Simulation summary

| crystal | case | method | remark | barrier height for polarization switching [meV per formula unit] | energy of the switched state relative to the initial state, with the dopant sites unchanged [meV per formula unit] | switched charge density along c divided by two (P_s) [μC/cm²] |
|---|---|---|---|---|---|---|
| polar orthorhombic (Pca21) Hf0.5Zr0.5O2 with Er on 6.25% of the cation sites and compensating vacancies on 1.56% of the O sites | (001) film at 0% biaxial strain, one quasi-random Hf15Zr15Er2O63 cell, uniform polarization reversal with oxygen crossing the cation planes, through Pbcm | DFT (r2SCAN) | not checked against measurements | 162.2 | 3.4 | 67.7 |